HSE06//r²SCAN+rVV10 gives the removal of one surface atom as SiCl3(g) on Si(111), each top Si atom capped by one Cl, after adsorption of 3.5 Cl nm⁻² (1.15 nm^2 surface supercell) (remark: not checked against measurements; a rebuilt layer, which a real surface needn't reach; an upper bound; its electronic state is in doubt) a removal energy at the easiest site found, with any ligands taken from the surface of 1.78 eV.